At the r²SCAN level, Ga2AlSbAs2 [C2] (remark: doubtful: it includes the strain energy of another functional's geometry) shows a heat of formation of -0.41 eV per atom.
At the LDA level, a neutral Cu interstitial in 1T-TiS2 [P-3m1] (27-atom cell) (remark: doubtful) shows a near-Fermi-level density of states (DOS, window half-width ≈ 0.4 eV) of 0.283 states/eV per atom.
At the rev-vdW-DF2 level, HfO₁₆Si₄Sn₂W [#115] shows a near-Fermi-level density of states (DOS, window half-width ≈ 0.4 eV) of 0.209 states/eV per atom.
At the PBEsol level, a W substitutional on Mo in MoN [#38] (under -3% of biaxial strain in the (10-10) plane, 1 in 16) shows a near-Fermi-level density of states (DOS, window half-width ≈ 0.4 eV) of 0.512 states/eV per atom.
According to r²SCAN, a neutral N-site vacancy (next to 4 Al) in Al₂Ga₂InN₅ [#8] (30-atom cell, from the pure elements) has a defect formation energy of 5.96 eV.
According to PBE, O substituting for N (site 3 of 4) in Hf5Zr2N7 [C2/m] (14.3% O) has a lattice constant a of 14.05 angstrom, a length of lattice vector b of 3.216 angstrom, a c lattice constant of 7.906 angstrom, an average distance from the dopant site to its 6 nearest neighbors of 2.348 angstrom and a ΔV_atom/V_atom of 0.288 %.
At the PBEsol level, AlGe₁₀Si [#1] (close pair) shows a lattice constant a of 8.028 angstrom, a length of lattice vector b of 8.025 angstrom, a c lattice constant of 10.62 angstrom and a d_min(Al–Al) of 2.534 angstrom.
According to PBE, a (10-10) film of Al₃Cu₂Ni (about 7 Å thick ({211} on the underlying cubic axes), with In for the outermost Al) has an E_vac − EF of 4.32 eV.
At the PBEsol level, CeHfO4 [P4/mmm] shows a V/N of 11.9 Å³ per atom.
According to SevenNet-l3i5 (machine-learned potential), a (101̄0) slab of InLaPd₂ [#194] (8.0 Å film) has a specific surface energy of 0.99 J/m^2.
According to PBEsol, Cu₂InO₄Sc [#12] has a V/N of 13.2 Å³ per atom.
At the PBEsol level, a (100) slab of CaFe₂P₂ [#139] (7.6 Å film) shows an E_vac − EF of 4.13 eV.
At the MACE-MPA-0 (machine-learned potential) level, B₆Ba₃GeO₁₆Sn [#1] shows a Voigt–Reuss–Hill shear modulus of 29.61 GPa, a Hill Young's modulus EH of 77.27 GPa, a Γ-point frequency of the computational cell's topmost phonon branch of 1313 cm⁻¹, a Ba₃B₆Ge₂O₁₆–Ba₃B₆Sn₂O₁₆ mixing energy (P1̄ endmembers as reference) of 6.374 meV per atom, a Poisson's ratio (Voigt–Reuss–Hill average) of 0.305 and a polycrystalline P-wave velocity of 4.867 km s⁻¹.
According to PBE, CNNb₂ [#166] has a V/N of 11.1 Å³ per atom.
At the r²SCAN level, a (001) slab of Zr [#225] (6.7 Å film) shows a specific surface energy of 1.51 J/m^2. When Zr (α (hcp), P63/mmc) is measured, the mean surface energy is 1.9 J/m².
At the PBE level, a (001) slab of Ag₂BaS₄Sn [#23] (4.2 Å film) shows an average nearest-neighbor distance of 2.523 angstrom, a height difference between the highest and lowest nuclei in the film of 2.900 angstrom and a minimum nearest-neighbour distance of 2.413 angstrom.
At the LDA level, a (101̄0) slab of MoW₂ [#164] (7.7 Å film) shows an E_vac − EF of 4.66 eV.
According to r²SCAN, PtSeTe [#156] (remark: doubtful) has a near-Fermi-level density of states (DOS, window half-width ≈ 0.4 eV) of 0.293 states/eV per atom.
According to PBEsol, CO₄Si [#20] has a V/N of 10.2 Å³ per atom.
According to r²SCAN, PdNi [R-3m] has a near-Fermi-level density of states (DOS, window half-width ≈ 0.4 eV) of 0.746 states/eV per atom, a spin polarization ratio near the Fermi energy of -57.89 % and a maximum local spin moment of 1.013 μ_B.
According to PBE, Al6P2As3Sb [Cm] has an orientationally averaged effective hole mass (harmonic average) of 0.292 m0, a Voigt–Reuss–Hill shear modulus of 38.41 GPa, a Hill Young's modulus EH of 96.94 GPa, a Poisson's ratio (Voigt–Reuss–Hill average) of 0.262 and a HV (empirical estimate) of 5.801 GPa.
At the r2SCAN+SOC level, a sheet of Mo₃Se₈Ta [#8] (1 layer) shows an E_vac − EF of 5.45 eV.
At the PW91 level, the (11-20) surface of ZrTiN2 [P-6m2] (6.1 Å film) shows a near-Fermi-level density of states (DOS, window half-width ≈ 0.2 eV) of 0.550 states/eV per atom.
At the LDA level, a sheet of skippenite (Bi₂Se₂Te) [#166] (1 layer) shows a CBM depth below vacuum of 4.82 eV.
According to PET-OMat-S (machine-learned potential), Ga₅InP₃Sb₃ [#6] has a K0 of 54 GPa.
At the LDA level, Co₃Ni₃SSn₄Te₃ [#8] shows a V/N of 18.2 Å³ per atom.
At the r²SCAN level, a (100) slab of Al₃Cu₃Ru₄ [#12] (7.3 Å film) (remark: doubtful: the cells may differ in a second way, such as a distortion that only some of them made, so their differences needn't come from the stated change) shows a near-Fermi-level density of states (DOS, window half-width ≈ 0.2 eV) of 0.753 states/eV per atom.
At the MEAM (force field) level, the (110) surface of MnFeNi2 [P4mm] (5.2 Å film) shows a specific surface energy of 1.95 J/m^2.
At the PET-OMAD-S (machine-learned potential) level, YInN2 [P4/mmm] shows a V/N of 13.6 Å³ per atom.
At the PBE level, a sheet of NbS₄Sn [#12] (1 layer) shows an E_vac − EF of 5.78 eV.
At the PBEsol level, CdHg5Te6 [P1] shows a lattice constant a of 4.526 angstrom, a length of lattice vector b of 7.794 angstrom, a c lattice constant of 11.08 angstrom, a crystallographic density Dx of 8.682 g/cc, an average nearest-neighbor distance of 2.743 angstrom and a mean nearest-neighbour (NN) distance of cadmium for a coordination number of 4 of 2.865 angstrom.
At the RPBE level, Al2PAs [R3m] shows a conduction-band effective mass of 0.33 m0.